Relaxed structures from a DFT study of perovskite BaZrO3 with 2 N for O and 1 O vacancy in 8 formula units; lowest arrangement found, stress-free

They can include metastable forms, forms that only their symmetry keeps from distorting, and reference structures, such as a clean host or a free molecule. Many lattices were held, and may come from another functional. Learned potentials proposed many of the starting structures, and made any amorphous part.

A crystal, started in the perovskite structure (Ba8Zr8N2O21), loosely relaxed in PBEsol with the lattice free:
{"group": "P4/mmm", "cell": {"a": 8.335, "c": 8.463}, "sites": [["Ba", "4j", 0.2608, 0.2608, 0], ["Ba", "4k", 0.257, 0.257, 0.5], ["N", "1a", 0, 0, 0], ["N", "1d", 0.5, 0.5, 0.5], ["O", "1c", 0.5, 0.5, 0], ["O", "2e", 0, 0.5, 0.5], ["O", "2f", 0, 0.5, 0], ["O", "8s", 0, 0.2464, 0.2753], ["O", "8t", 0.248, 0.5, 0.2404], ["Zr", "2g", 0, 0, 0.231], ["Zr", "2h", 0.5, 0.5, 0.2553], ["Zr", "4i", 0, 0.5, 0.2532]]}

A crystal, started in the perovskite structure (Ba8Zr8N2O21), loosely relaxed in PBEsol with the lattice free:
{"group": "Pmmm", "cell": {"a": 8.333, "b": 8.355, "c": 8.437}, "sites": [["Ba", "4y", 0.2407, 0.2459, 0], ["Ba", "4z", 0.2407, 0.2479, 0.5], ["N", "1e", 0, 0.5, 0], ["N", "1f", 0.5, 0.5, 0], ["O", "1a", 0, 0, 0], ["O", "1b", 0.5, 0, 0], ["O", "1c", 0, 0, 0.5], ["O", "1d", 0.5, 0, 0.5], ["O", "1g", 0, 0.5, 0.5], ["O", "4u", 0, 0.2477, 0.2526], ["O", "4v", 0.5, 0.2533, 0.2739], ["O", "4w", 0.25, 0, 0.245], ["O", "4x", 0.2559, 0.5, 0.2792], ["Zr", "2q", 0, 0, 0.2501], ["Zr", "2r", 0, 0.5, 0.2485], ["Zr", "2s", 0.5, 0, 0.2537], ["Zr", "2t", 0.5, 0.5, 0.2322]]}

A crystal, started in the perovskite structure (Ba8Zr8N2O21), loosely relaxed in PBEsol with the lattice free:
{"group": "P4/mmm", "cell": {"a": 8.346, "c": 8.451}, "sites": [["Ba", "4j", 0.2408, 0.2408, 0], ["Ba", "4k", 0.2409, 0.2409, 0.5], ["N", "1b", 0, 0, 0.5], ["N", "1d", 0.5, 0.5, 0.5], ["O", "1a", 0, 0, 0], ["O", "2e", 0, 0.5, 0.5], ["O", "2f", 0, 0.5, 0], ["O", "8s", 0, 0.2521, 0.2489], ["O", "8t", 0.2538, 0.5, 0.2252], ["Zr", "2g", 0, 0, 0.2566], ["Zr", "2h", 0.5, 0.5, 0.2687], ["Zr", "4i", 0, 0.5, 0.2452]]}

A crystal, started in the perovskite structure (Ba8Zr8N2O21), loosely relaxed in PBEsol with the lattice free:
{"group": "Pm", "cell": {"a": 8.379, "b": 8.34, "c": 8.412, "beta": 90.01}, "sites": [["Ba", "2c", 0.0031, 0.2424, 0.4992], ["Ba", "2c", 0.0044, 0.2404, 0.0043], ["Ba", "2c", 0.4911, 0.239, 0.0058], ["Ba", "2c", 0.4924, 0.2416, 0.4985], ["N", "1a", 0.9975, 0, 0.2422], ["N", "1b", 0.7457, 0.5, 0.0013], ["O", "1a", 0.2514, 0, 0.9978], ["O", "1a", 0.2529, 0, 0.5022], ["O", "1a", 0.4975, 0, 0.7541], ["O", "1a", 0.4984, 0, 0.2393], ["O", "1a", 0.741, 0, 0.5029], ["O", "1a", 0.7435, 0, 0.9977], ["O", "1a", 0.9977, 0, 0.7526], ["O", "1b", 0.2456, 0.5, 0.5008], ["O", "1b", 0.2483, 0.5, 0.0005], ["O", "1b", 0.5012, 0.5, 0.2766], ["O", "1b", 0.5014, 0.5, 0.7234], ["O", "1b", 0.9938, 0.5, 0.7266], ["O", "1b", 0.9946, 0.5, 0.2732], ["O", "2c", 0.2475, 0.2502, 0.7548], ["O", "2c", 0.2539, 0.2519, 0.246], ["O", "2c", 0.7443, 0.2565, 0.2817], ["O", "2c", 0.7483, 0.2538, 0.7254], ["Zr", "1a", 0.2418, 0, 0.2509], ["Zr", "1a", 0.2484, 0, 0.7521], ["Zr", "1a", 0.747, 0, 0.748], ["Zr", "1a", 0.7527, 0, 0.2568], ["Zr", "1b", 0.2476, 0.5, 0.7473], ["Zr", "1b", 0.2488, 0.5, 0.2547], ["Zr", "1b", 0.7471, 0.5, 0.234], ["Zr", "1b", 0.7474, 0.5, 0.769]]}

A crystal, started in the perovskite structure (Ba8Zr8N2O21), relaxed in PBEsol with the lattice free:
{"group": "Pm", "cell": {"a": 8.36, "b": 8.355, "c": 8.403, "beta": 90.05}, "sites": [["Ba", "2c", 0.0052, 0.2462, 0.4976], ["Ba", "2c", 0.0053, 0.2467, 0.0026], ["Ba", "2c", 0.4933, 0.2459, 0.4969], ["Ba", "2c", 0.4941, 0.2478, 0.0027], ["N", "1b", 0.7422, 0.5, 0.502], ["N", "1b", 0.996, 0.5, 0.2216], ["O", "1a", 0.0003, 0, 0.7491], ["O", "1a", 0.0005, 0, 0.2491], ["O", "1a", 0.244, 0, 0.4993], ["O", "1a", 0.2543, 0, 0.9992], ["O", "1a", 0.4998, 0, 0.2604], ["O", "1a", 0.5005, 0, 0.7385], ["O", "1a", 0.7451, 0, 0.0006], ["O", "1a", 0.7562, 0, 0.5012], ["O", "1b", 0.2499, 0.5, 0.9949], ["O", "1b", 0.2614, 0.5, 0.4988], ["O", "1b", 0.5047, 0.5, 0.7763], ["O", "1b", 0.5072, 0.5, 0.2066], ["O", "1b", 0.9986, 0.5, 0.7641], ["O", "2c", 0.2508, 0.2496, 0.7437], ["O", "2c", 0.2568, 0.2483, 0.2536], ["O", "2c", 0.7446, 0.2502, 0.2303], ["O", "2c", 0.7517, 0.2534, 0.7766], ["Zr", "1a", 0.2499, 0, 0.7484], ["Zr", "1a", 0.2507, 0, 0.2505], ["Zr", "1a", 0.7489, 0, 0.2476], ["Zr", "1a", 0.7502, 0, 0.7547], ["Zr", "1b", 0.2415, 0.5, 0.2447], ["Zr", "1b", 0.2514, 0.5, 0.7526], ["Zr", "1b", 0.7499, 0.5, 0.7328], ["Zr", "1b", 0.7513, 0.5, 0.2665]]}

A crystal, started in the perovskite structure (Ba8Zr8N2O21), relaxed in r2SCAN+rVV10 with the lattice free:
{"group": "Pm", "cell": {"a": 8.393, "b": 8.387, "c": 8.428, "beta": 90.05}, "sites": [["Ba", "2c", 0.005, 0.2463, 0.4978], ["Ba", "2c", 0.0052, 0.2458, 0.0018], ["Ba", "2c", 0.4936, 0.2474, 0.0026], ["Ba", "2c", 0.4941, 0.2468, 0.4964], ["N", "1b", 0.7456, 0.5, 0.5022], ["N", "1b", 0.9958, 0.5, 0.2208], ["O", "1a", 0.0002, 0, 0.7462], ["O", "1a", 0.0004, 0, 0.2522], ["O", "1a", 0.2482, 0, 0.4994], ["O", "1a", 0.2514, 0, 0.9992], ["O", "1a", 0.4997, 0, 0.2555], ["O", "1a", 0.5004, 0, 0.7435], ["O", "1a", 0.7495, 0, 0.0005], ["O", "1a", 0.7522, 0, 0.5012], ["O", "1b", 0.2526, 0.5, 0.9949], ["O", "1b", 0.2583, 0.5, 0.499], ["O", "1b", 0.5046, 0.5, 0.7726], ["O", "1b", 0.5069, 0.5, 0.2117], ["O", "1b", 0.9986, 0.5, 0.7658], ["O", "2c", 0.2505, 0.2496, 0.7447], ["O", "2c", 0.2559, 0.2481, 0.2529], ["O", "2c", 0.7443, 0.25, 0.232], ["O", "2c", 0.7513, 0.2532, 0.7748], ["Zr", "1a", 0.2501, 0, 0.7482], ["Zr", "1a", 0.2506, 0, 0.2505], ["Zr", "1a", 0.7489, 0, 0.2474], ["Zr", "1a", 0.75, 0, 0.7544], ["Zr", "1b", 0.2406, 0.5, 0.2444], ["Zr", "1b", 0.2512, 0.5, 0.7525], ["Zr", "1b", 0.7504, 0.5, 0.7322], ["Zr", "1b", 0.7522, 0.5, 0.267]]}

A crystal, started in the perovskite structure (8 Ba, 2 N, 21 O and 8 Zr atoms), relaxed in LDA with the lattice free:
39
Lattice="8.3044 -0.006 0.0017 -0.006 8.3293 0.0024 0.0017 0.0024 8.2862" pbc="T T T"
O 6.202 1.797 0.008
O 6.211 6.569 0.032
N 6.181 4.179 1.93
O 2.081 8.288 1.897
O 4.203 1.73 2.074
N 8.267 1.82 2.12
Zr 2.007 2.037 2.078
Zr 6.238 2.213 2.058
Zr 6.228 6.105 2.056
Zr 2.085 6.268 2.074
O 8.29 6.376 2.057
O 4.188 6.46 2.113
O 2.155 4.156 2.196
O 6.145 2.042 4.147
O 2.049 6.34 4.148
O 6.268 6.346 4.123
Ba 0.045 0.015 4.192
Ba 4.109 0.019 4.178
O 2.156 1.974 4.161
Ba 4.112 4.131 4.175
Ba 0.024 4.151 4.171
O 6.207 0.002 6.098
O 2.041 4.16 6.069
O 0.002 2.095 6.198
Zr 2.08 2.087 6.218
Zr 6.219 2.061 6.227
Zr 2.074 6.234 6.219
O 4.153 6.161 6.2
Zr 6.228 6.279 6.229
O 4.149 2.155 6.253
O 6.262 4.171 6.325
O 0 6.22 6.255
O 2.095 8.323 6.317
Ba 4.094 4.139 8.248
Ba 0.052 4.151 8.249
Ba 0.044 0.023 8.272
Ba 4.101 0.022 8.276
O 2.102 2.245 8.276
O 2.105 6.062 8.285
